First-principles data

Calculations on CeMn2SiN (Cmcm) with r2SCAN yield an E_form of -0.9 eV/atom.

With r2SCAN+U, we obtain for Cr2La4O4I9 (No. 12) an E_form of -2.2 eV/atom.

Calculations on V2AlS4 (No. 119) with r2SCAN yield an E_form of -1.3 eV/atom.

Calculations on Ba3InRu2O9 (P63/mmc) with r2SCAN yield an E_form of -2.2 eV/atom.

With r2SCAN, we obtain for TiZrKF7 (No. 63) an E_form of -3.6 eV/atom.

Calculations on NiUAs (No. 194) with r2SCAN yield an E_form of -0.8 eV/atom.

Calculations on KAcTe2 (R-3m) with r2SCAN+rVV10 yield an E_form of -1.8 eV/atom.

With r2SCAN, we obtain for KAlC (P63/mmc) an E_form of 0.2 eV/atom.